First-principles data

crystal & symmetry & system & theory & remark & result \\
\hline
HfSn3C4 & P-43m & - & HSE06 hybrid DFT & doubtful: it includes the strain energy of another functional's geometry & mixing energy relative to HfC and SnC in the F-43m structure 50.25 meV atom⁻¹ \\
Ga$_{3}$InGeO$_{8}$ & #1 & - & HSE06@PBE & - & calculated largest energy gap near the Fermi level 3.633 eV; calculated energy of the lowest unoccupied state relative to the highest occupied state 3.633 eV \\
AlGa$_{2}$N$_{3}$ & #156 & N-site C ($\mathrm{C_{N}}$) (next to 3 Al and 1 Ga), 1 in 12 & r2SCAN meta-GGA & - & total magnetic moment per cell 0.956 Bohr magnetons; maximum local spin moment 0.178 Bohr magnetons \\
NbTi$_{2}$HfN$_{4}$ & #156 & Ti-site Mo ($\mathrm{Mo_{Ti}}$) (site 1 of 2), 1 in 8 & GGA-PBE & - & lattice constant a 2.999 Å; cell length c 10.72 Å; average bond length at the dopant site (6 nearest neighbors) 2.159 Å; per-atom volume change ΔV/V$_{0}$ 0.130 % \\
Pb$_{2}$Rh(101) & #140 & 6.6 Å film & GGA-PBEsol & - & DOS within ~0.2 eV of E$_{F}$ 0.554 states/eV per atom \\
In$_{3}$Ag$_{2}$(10-10) & #164 & 8.1 Å film & GGA-PBEsol & - & vacuum work function 4.1 eV \\
GaTaO4 & I41/amd & (110) surface, 4.5 Å film & r2SCAN+D3(BJ)+SOC & - & E$_{vac}$ − E$_{VBM}$ 8.4 eV \\
Sn$_{3}$Zn$_{2}$Mg$_{2}$GeO$_{12}$ & #146 & - & MACE-MPA-0 (machine-learned potential) & - & Hill-averaged shear modulus G$_{H}$ 61.14 GPa; Hill-averaged Young's modulus 161.6 GPa; elastic stiffness c11 281.4 GPa; elastic stiffness c12 129.0 GPa; elastic stiffness c13 83.48 GPa; elastic stiffness c33 222.7 GPa \\
InI(001) & #63 & 11.7 Å film & BLYP & doubtful: it includes the strain energy of another functional's geometry & γ$_{surf}$ 0.0 J m-2 \\
CrBr2Cl & - & sheet & PBE+rVV10L+U & - & electron affinity χ 4.6 eV \\
HfTi$_{2}$CN$_{2}$(010) & #44 & 6.5 Å film & SevenNet-0 (machine-learned potential) & - & γ$_{surf}$ 1.6 J m-2 \\
Ag & R-3m & (10-11) surface, 12.3 Å film & SCC-DFTB (tight binding) & - & DOS within ~0.2 eV of E$_{F}$ 0.337 states/eV per atom \\
PtZrSe$_{2}$Te$_{2}$ & #6 & isolated sheet, 1 layer & GGA-PBEsol & - & calculated minimum vertical band gap 0.662 eV \\
SnS$_{2}$ & - & neutral Sn antisite on the S site ($\mathrm{Sn_{S}}$) in a sheet, 36-atom cell, Sn-rich & GGA-PBEsol & - & formation energy 2.0 eV \\
Zr$_{3}$Hf$_{3}$SiC$_{2}$N$_{3}$(010) & #8 & 5.0 Å film & r2SCAN meta-GGA & - & DOS within ~0.2 eV of E$_{F}$ 0.352 states/eV per atom \\
Zn$_{4}$TeS$_{2}$Se & #6 & - & PBE+D3 & doubtful: it includes the strain energy of another functional's geometry & mixing energy relative to Zn$_{4}$S$_{3}$Se and Zn$_{4}$Te$_{3}$Se in the Amm2 structure 42.74 meV atom⁻¹ \\